1. AgIrF₆ (silver iridium fluoride) (space group R3̄), (101̄4) face, F-terminated, with F beneath, from the bulk band edges: HSE06 electron affinity 7.44 eV
2. m-HfO₂, defect pair of N replacing O and Cu at an interstitial site: HSE06 pairing energy (positive = bound) for EF at midgap 0.83 eV, pairing energy (positive = bound) for neutral pair from neutral constituents 4.25 eV